crystal & symmetry & method & remark & result \\
\hline
Sr2GaMoO6 & P21/c & r2SCAN+U & - & gap slope with pressure -7.1 meV/GPa; calculated gap slope with log volume 1.24 eV; log moment slope with log volume 0.30; hydrostatic bulk modulus 175 GPa \\
Mg7SiN6 & Ibam & r2SCAN & - & gap slope with pressure 37.0 meV/GPa; calculated gap slope with log volume -4.71 eV; calculated least direct gap slope with log volume -5.13 eV; hydrostatic bulk modulus 128 GPa \\
PdCuBaF$_6$ & #5 & r2SCAN & - & gap slope with pressure -19.7 meV/GPa; calculated gap slope with log volume 1.13 eV; calculated least direct gap slope with log volume 1.13 eV; log moment slope with log volume 0.01; hydrostatic bulk modulus 57.3 GPa \\
Cs2AgBiCl6 double perovskite & Fm-3m & r2SCAN+rVV10 & - & gap slope with pressure -59.3 meV/GPa; calculated gap slope with log volume 1.87 eV; calculated least direct gap slope with log volume 0.26 eV; hydrostatic bulk modulus 31.6 GPa \\
BeCdTe$_2$ & #115 & r2SCAN+rVV10 & - & gap slope with pressure -38.5 meV/GPa; calculated gap slope with log volume 1.94 eV; calculated least direct gap slope with log volume -4.04 eV; hydrostatic bulk modulus 50.4 GPa \\
Pr(NH$_2$SO$_3$)$_3$·2H$_2$O & #2 & r2SCAN+rVV10 & 4f levels left out & gap slope with pressure 105 meV/GPa; calculated gap slope with log volume -2.74 eV; hydrostatic bulk modulus 26.0 GPa \\
ordered Mg$_{0.4}$Zn$_{0.6}$Se$_{0.2}$S$_{0.8}$ & #119 & r2SCAN & - & gap slope with pressure 65.0 meV/GPa; calculated gap slope with log volume -4.39 eV; calculated least direct gap slope with log volume -4.39 eV; hydrostatic bulk modulus 67.6 GPa \\
Ag3FeV2O8 & C2/c & r2SCAN+U & - & gap slope with pressure -26.5 meV/GPa; calculated gap slope with log volume 2.24 eV; calculated least direct gap slope with log volume 2.56 eV; log moment slope with log volume 0.04; hydrostatic bulk modulus 84.4 GPa \\
Ba2CaIn2O6 & I4/mmm & r2SCAN & - & gap slope with pressure 18.6 meV/GPa; calculated gap slope with log volume -1.99 eV; calculated least direct gap slope with log volume -2.78 eV; hydrostatic bulk modulus 107 GPa \\
ordered Ba$_3$BiAs$_{0.5}$P$_{0.5}$ & #14 & r2SCAN+rVV10 & - & gap slope with pressure 13.3 meV/GPa; calculated gap slope with log volume -0.37 eV; calculated least direct gap slope with log volume -0.37 eV; hydrostatic bulk modulus 27.5 GPa \\
Bi$_4$Ba$_8$OF$_2$ & #139 & r2SCAN+rVV10 & - & gap slope with pressure -45.7 meV/GPa; calculated gap slope with log volume 1.72 eV; calculated least direct gap slope with log volume 1.72 eV; hydrostatic bulk modulus 37.6 GPa \\
AuMnO$_3$ & #11 & r2SCAN+U & - & gap slope with pressure 24.9 meV/GPa; calculated gap slope with log volume -1.90 eV; calculated least direct gap slope with log volume -1.82 eV; log moment slope with log volume 0.11; hydrostatic bulk modulus 76.3 GPa \\
C$_{10}$H$_{12}$N$_2$O$_7$ & #1 & r2SCAN+rVV10 & - & gap slope with pressure -139 meV/GPa; calculated gap slope with log volume 2.18 eV; calculated least direct gap slope with log volume 1.54 eV; hydrostatic bulk modulus 15.7 GPa \\
AlBa$_3$As$_3$ & #64 & r2SCAN+rVV10 & - & gap slope with pressure -38.9 meV/GPa; calculated gap slope with log volume 1.61 eV; calculated least direct gap slope with log volume 0.92 eV; hydrostatic bulk modulus 41.5 GPa \\
CuMoC$_2$O$_4$NH$_5$ & #2 & r2SCAN & - & gap slope with pressure -45.6 meV/GPa; calculated gap slope with log volume 1.06 eV; calculated least direct gap slope with log volume 0.19 eV; log moment slope with log volume -0.01; hydrostatic bulk modulus 23.3 GPa \\
ZnYPO & #129 & r2SCAN & - & gap slope with pressure -8.8 meV/GPa; calculated gap slope with log volume 0.75 eV; calculated least direct gap slope with log volume 0.75 eV; hydrostatic bulk modulus 86.2 GPa \\